Task: estimate the PBEsol result for CsRb2BiF6 in No. 146 (remark: without LO-TO splitting).
Answer: highest zone-center phonon frequency 416 cm-1

Q: What does WC give for TiAuIn in F-43m (+1% biaxial strain in the (001) plane)?
A: The energy relative to the unstrained cell is 1.800 meV/atom and the mean in-plane stress, positive in tension is 1.395 GPa.